Calculated properties

[DD-PBE0 on HSE06 geometries] diamond cubic silicon, substitutional aluminum dopant adjacent to a substitutional indium dopant, charge -1, spin 1/2, about C3v symmetry, nucleus: Si with 4 Si at 2.35 to 2.36 Å, 3.68 Å from the atom with the most spin, mean of 3 alike (remark: the isotropic part lacks core polarization): A_iso(²⁹Si) = -19.1 MHz, ²⁹Si anisotropic hyperfine parameter b (with A∥ = a + 2b) = -3.54 MHz